DFT results

P212121 BaSiO3(001) on I41/amd NbBO4(110) by r²SCAN+rVV10 with HSE06 band edges => ΔEv (BaSiO₃ relative to NbBO₄) 0.91 eV, ΔEc (BaSiO₃ relative to NbBO₄) 3.07 eV
Te in place of Ge at the interface of NiGe(001) on Ge(001), 1.03×10¹⁴ per cm² by r²SCAN (remark: the Fermi level reaches a band edge; an idealized interface; this method failed its lab check) => Schottky barrier height for electrons 0.38 eV, SBH for holes -0.03 eV
a-SiO₂/largely crystalline HfO₂ stack with a dipole layer of 75% P/25% Li oxide by r²SCAN (remark: a learned potential made the glass) => gate threshold voltage shift -0.681 V, extra thickness 3.216 Å, per-cation energy referenced to the corresponding crystalline oxide -0.931 eV
Pbcm CaNb2O4(010) on Pnma SrCaSi(101) by r²SCAN+rVV10 with HSE06 band edges => ΔEv (CaNb₂O₄ relative to SrCaSi) -0.02 eV, ΔEc (CaNb₂O₄ relative to SrCaSi) 1.23 eV
Ta3Sb on CdS(0001) by r²SCAN => interface energy 0.45 J/m2
Sn(100) on top of anatase-type TiO₂(101) by r²SCAN+rVV10 with HSE06 band edges => ΦBn 0.19 eV
HfGeO₄(001) deposited on TeO₂(100) by r²SCAN+rVV10 with HSE06 band edges => ΔEv (HfGeO₄ relative to TeO₂) -1.45 eV, ΔEc (HfGeO₄ relative to TeO₂) 0.66 eV
Pd(111) on top of InTaO₄(010) by r²SCAN+rVV10 (remark: this method failed a lab check: a work of adhesion's change between two substrates) => work of interfacial separation per unit area 1.35 J/m2, effective work of adhesion min(W_sep, 2γ_metal) 1.35 J/m2, Young–Dupré contact angle 107 °
Mo(110) on top of Pb-terminated PbTiO₃(100) by r²SCAN+rVV10 (remark: this method failed its lab check) => work of interfacial separation per unit area 1.24 J/m2, effective work of adhesion min(W_sep, 2γ_metal) 1.24 J/m2, Young–Dupré contact angle 129 °
NiSi on Si(001), with segregated Be by r²SCAN => interface energy 1.33 J/m2
ThTe(110) with a Sn(100) overlayer by r²SCAN+rVV10 => interface separation energy 1.57 J/m2, shortest interatomic distance across the interface 3.17 Å, contact potential difference 1.49 eV
amorphous Al₂O₃–crystalline Pd₃Ti interface by r²SCAN (remark: a learned potential made the glass) => vacuum work function of the electrode cleaved from the insulator 4.323 eV, unrelaxed Wad 2.325 J/m2